First-principles data

CuRh2O4 (Fd-3m), P substituting for O, 1 in 16 by r2SCAN -> energy of substitution 1.87 eV
Ga2CoFe4 (R-3m, #166), Mn substituting for Fe (next to 3 Co, 7 Fe and 4 Ga), substitution level 1/16 by PBEsol (remark: doubtful) -> energy of substitution 0.19 eV
Ga3PAsSb (Pmn21, #31), Be substituting for Ga (next to 1 As, 2 P and 1 Sb), substitution level 1/12 by PET-MAD-S 1.6 (machine-learned potential) -> energy of substitution 0.37 eV
In3Ga2AlN6 (R3), Pb substituting for Ga (site 1 of 2), 1 in 4 by HSE06 (remark: doubtful: it includes the strain energy of another functional's geometry) -> energy of substitution 3.13 eV
VMo2ZrS8 (Pmm2, #25), As substituting for S (next to 2 Mo and 1 V), substitution level 1/16 by optB88-vdW (remark: doubtful: it includes the strain energy of another functional's geometry) -> energy of substitution 1.94 eV
BaHfP2O8 (C2/m), Ge substituting for P, 1 in 6 by r2SCAN -> energy of substitution 5.37 eV
reidite (zirconium silicate) (I41/a, #88), Ru substituting for Zr, substitution level 1/4 by PBEsol -> energy of substitution 10.45 eV
Al2In4P5As (Pmm2, #25), Ga substituting for Al (site 1 of 2), substitution level 1/4 by PBEsol -> energy of substitution 0.40 eV
MoVNb2 (F-43m, #216), Zr substituting for vanadium, substitution level 1/8 by r2SCAN -> energy of substitution 0.55 eV
RhLa2Si3 (P6/mmm, #191), Ga substituting for Si, substitution level 1/12 by r2SCAN+SOC (remark: doubtful: it includes the strain energy of another functional's geometry) -> energy of substitution 0.44 eV
In2Pd9La (P4/mmm, #123), Cd substituting for In, substitution level 1/4 by PBEsol -> energy of substitution 0.89 eV
Nb5Si3 (pentaniobium trisilicide) (Fmmm, #69), Ge substituting for Si (9-fold site), substitution level 1/12 by HSE06 -> energy of substitution 0.64 eV
Ga3InN2As2 (R3m, #160), C substituting for N (next to 3 Ga and 1 In), substitution level 1/8 by BLYP (remark: doubtful: it includes the strain energy of another functional's geometry) -> energy of substitution 0.74 eV
InAuBa2O4 (P4/mmm, #123), Tl substituting for In, substitution level 1/4 by PET-OMat-S (machine-learned potential) -> energy of substitution 2.64 eV
Pt3ZrSe5Te3 (P3m1, #156), Br substituting for Se (site 5 of 5), substitution level 1/15 by r2SCAN (remark: doubtful: it includes the strain energy of another functional's geometry) -> energy of substitution -0.10 eV
α-PbO2-type germanium dioxide, Na substituting for Ge, substitution level 1/16 by r2SCAN -> energy of substitution 7.31 eV
Ga4Ag6Ca (P-6m2, #187), Au substituting for Ag (10-fold site), substitution level 1/18 by r2SCAN -> energy of substitution -0.59 eV
Sb2Se2Te (R3m, #160), Cu substituting for Sb (next to 3 Se and 3 Te), substitution level 1/14 by r2SCAN+rVV10 -> energy of substitution 1.02 eV
InSc3S6 (R3, #146), Sb substituting for S (site 2 of 2), substitution level 1/24 by r2SCAN -> energy of substitution 3.37 eV
orthorhombic lanthanum indate (Pnma, #62), Lu substituting for La, substitution level 1/8 by r2SCAN -> energy of substitution 0.36 eV
chalcopyrite cadmium tin arsenide (I-42d, #122), Ga substituting for Sn, substitution level 1/8 by PBEsol -> energy of substitution 0.08 eV
orthorhombic Cu2GeSe3 (Imm2), Sn substituting for Se (next to 2 Cu and 2 Ge), 1 in 15 by BEEF-vdW (remark: doubtful: it includes the strain energy of another functional's geometry) -> energy of substitution 0.73 eV
Sc2InN3 (Pmmm), Zn substituting for In, 1 in 4 by PET-MAD-S 1.6 (machine-learned potential) -> energy of substitution 0.70 eV
Ba8RhAu4 (R-3m), Pt substituting for Au (site 1 of 2), 1 in 8 by r2SCAN+SOC (remark: doubtful: it includes the strain energy of another functional's geometry) -> energy of substitution 0.20 eV